Simulation summary

| formula | system | functional | remark | result |
|---|---|---|---|---|
| (2×1) phase of H-covered Si(001) | band of the bend of GeH bonded to B, Ge and two Si (mixed with the Ge-B stretch of BH2 bonded to two Ge; 2 modes per cell) at the reacting site after the step BH3(g) + H* → BH2* + H2(g) (at a surface Ge atom next to Ge), 2.4 nm² per periodic cell | r2SCAN+rVV10 | the product may have lower forms | lowest harmonic normal-mode frequency within the band 522 cm^-1; harmonic wavenumber of the highest mode in the band 554 cm^-1 |
| hydroxylated α-cristobalite SiO₂(101) (single silanols, 4.9 OH/nm²) | band of the Si-O stretch of O bonded to Ge and Si (mixed with the bend of OH bonded to Ge; Ge-O stretch of O bonded to Ge and Si; 2 modes per cell) at the reacting site before the step Ge-O-H* + Hf(NMe2)4 → Ge-O-Hf(NMe2)3* + HNMe2 (earlier: GeCl4 binds at O-H and loses Cl as HCl, then H2O replaces the grafted group's Cl with OH, releasing HCl (three times)), 1.6 nm² per periodic cell | r2SCAN+rVV10 | such values missed their lab check in r2SCAN+rVV10 | lowest harmonic normal-mode frequency within the band 1108 cm^-1; harmonic wavenumber of the highest mode in the band 1138 cm^-1; harmonic frequency ω seen with the IR field perpendicular to the surface plane 1132 cm^-1; band position (harmonic, electric vector parallel to the surface) 1113 cm^-1 |
| clean Ru(0001) surface | band of the in-plane vibration of H bonded to three Ru (mixed with the bend of CH bonded to two C and Ru; the lower in wavenumber of 2 such; 2 modes per cell) at the reacting site before the step C5H5* + H* → CpH (earlier: CpH dissociates at a bond to H), 1.0 nm² per periodic cell | r2SCAN+rVV10 | such values missed their lab check in r2SCAN+rVV10 | lowest harmonic normal-mode frequency within the band 882 cm^-1; harmonic wavenumber of the highest mode in the band 888 cm^-1 |
| uncovered TiN(100) | band of the symmetric C-H stretch of CH3 bonded to Si (3 modes per cell) at the reacting site after the step SiMe3Cl → SiMe3* + Cl*, 1.2 nm² per periodic cell | r2SCAN+rVV10 | such values missed their lab check in r2SCAN+rVV10; the product may have lower forms | lowest harmonic normal-mode frequency within the band 2959 cm^-1; harmonic wavenumber of the highest mode in the band 2984 cm^-1 |
| Si₀.₅Ge₀.₅(100)-(2×1) with the single dangling bond of every dimer atom passivated by H | band of the symmetric N-C stretch of CH3 bonded to N (3 modes per cell) at the reacting site after the step Si-H* + Hf(NMe2)4 → Si-Hf(NMe2)3* + HNMe2, 1.2 nm² per periodic cell | r2SCAN+rVV10 | one random arrangement of the alloy; the product may have lower forms | lowest harmonic normal-mode frequency within the band 956 cm^-1; harmonic wavenumber of the highest mode in the band 971 cm^-1; harmonic frequency ω seen with the IR field perpendicular to the surface plane 965 cm^-1; band position (harmonic, electric vector parallel to the surface) 959 cm^-1 |
| clean Cu(110) surface | band of the antisymmetric deformation of CH3 bonded to Si (mixed with the umbrella of CH3 bonded to N; 6 modes per cell) at the reacting site after the step SiMe3(NMe2) → SiMe3* + NMe2*, 1.1 nm² per periodic cell | r2SCAN+rVV10 | such values missed their lab check in r2SCAN+rVV10; the product may have lower forms | lowest harmonic normal-mode frequency within the band 1413 cm^-1; harmonic wavenumber of the highest mode in the band 1443 cm^-1 |
| hydroxyl-terminated monoclinic HfO₂(1̄11) with 2.3 terminal and 2.3 bridged OH per nm² | band of the symmetric Hf-O stretch of OH bonded to two Hf (mixed with the bend of OH bonded to two Hf; Hf-O stretch of OH bonded to two Hf; 2 modes per cell) at the reacting site after the step O-H* + HfCl4 → O-HfCl3* + HCl, 1.3 nm² per periodic cell | r2SCAN+rVV10 | such values missed their lab check in r2SCAN+rVV10; the product may have lower forms; less sure, as it couples to atoms that were held | lowest harmonic normal-mode frequency within the band 488 cm^-1; harmonic wavenumber of the highest mode in the band 493 cm^-1 |
| β-Si₃N₄(101̄0) with NH₂ and NH coverages of 4.5 and 4.5 nm⁻² | band of the umbrella of CH3 bonded to N (6 modes per cell) at the reacting site after the step N-H* + Hf(NMe2)4 → N-Hf(NMe2)3* + HNMe2, 1.3 nm² per periodic cell | r2SCAN+rVV10 | such values missed their lab check in r2SCAN+rVV10; the product may have lower forms | lowest harmonic normal-mode frequency within the band 1413 cm^-1; harmonic wavenumber of the highest mode in the band 1449 cm^-1 |